Calculations on B1 Ga3 In2 Sb6 in Pmm2, #25 with optB88-vdW yield a ΔHf of 0.05 eV/atom.